Computed values

## otherwise clean Si0.5Ge0.5(001)-2×1, strained to the lattice of Si (−2.0%), reaction BH* → B* + H* (decomposition of an adsorbed fragment; the group's H moves to a surface Ge atom that is bonded to its site) bridging neighbouring atoms of two dimers in one row (Si and Si), 2.36 nm² cell
r²SCAN+rVV10 results
remark: one random arrangement of the alloy; the reference surface relaxed to a lower form; the surface rearranged as it relaxed
TS distance between the H and Ge atoms that become bonded: 1.69 Å
TS bond length of the B–H bond that is cleaved: 1.71 Å
lower bound on the TS imaginary frequency: 812 cm^-1

## Cl-passivated Ge(110), reaction GeH4(g) + Cl* → H* + GeH3Cl(g) (exchange with a surface group; the two bonds swap partners) at a surface Ge atom, 1.36 nm² cell
r²SCAN+rVV10 results
remark: includes the strain of a crowded layer
TS distance between the H and Ge atoms that become bonded: 1.68 Å
TS distance between the Ge and Cl atoms that become bonded: 2.51 Å
TS bond length of the H–Ge bond that is cleaved: 1.91 Å
TS bond length of the Ge–Cl bond that is cleaved: 2.40 Å
lower bound on the TS imaginary frequency: 327 cm^-1